{"formula": "Ru-atom interstitial in amorphous SiCN:H film material with hydrogen concentration of 21 at.%", "case": "charge +3 e, most stable site in each amorphous cell, cell-averaged", "xc": "r²SCAN", "remark": "the glass is a bond-switching model; charge or spin leaves the guest in some cells; the guest binds to a flaw of the glass in some cells", "Ru Bader charge [e]": 0.20, "net spin magnetization [Bohr magnetons]": 2}
{"formula": "a Si dangling bond (backed by two C and one N) near the interface of nitrided SiO2 on 4H-SiC(11-20)", "case": "0.6 Å into the 4H-SiC from interface 1, total charge 0, reaction: Si• + H2O → Si-OH + H", "xc": "HSE", "remark": "one path at one site in one model; the bonds that change differ from those named; not checked against measurements", "reverse reaction barrier [eV]": 0.90}